Compound	Space group	Case	Functional	Remark	Result
Ca$_5$Hg$_3$	No. 140	r2SCAN-optimized geometry	HSE06 + Boltzmann transport with a constant mean free path	the same calculation in r2SCAN missed its lab check	ordinary weak-field Hall coefficient at 295 K (negative if electron-like) (field along a) -3.54 ×10⁻¹⁰ m³/C; ordinary weak-field Hall coefficient at 295 K (negative if electron-like) (field along c) -3.02 ×10⁻¹⁰ m³/C; ordinary weak-field Hall coefficient at 295 K (negative if electron-like) (averaged over directions) -3.37 ×10⁻¹⁰ m³/C
amorphous SiO$_2$ surface at a coverage of 4.1 Si-CH$_3$ groups per nm²	-	C atom (in C6H10; bonded to 3 H and C; one of 2 alike) of reacted 3-hexyne (turned into C7H13 (with CH3 from the slab, on Si)), surface coverage 0.69 nm⁻²	r2SCAN ΔSCF on r2SCAN+rVV10 geometries	not checked against measurements; one small patch, and a learned potential made the glass; other products may be lower	core-level C 1s binding-energy shift (relative to C bonded to 3 H and C in gaseous hexyne) -1.24 eV; initial-state part of the C 1s shift (relative to C bonded to 3 H and C in gaseous hexyne) -0.36 eV; final-state (screening) part of the C 1s shift (relative to C bonded to 3 H and C in gaseous hexyne) -0.88 eV